Calculated properties

Ti₃Ga₂N₂(011̄3) surface (space group P3̄m1, No. 164)
functional: r2SCAN
γ_surf: 1.54 J/m²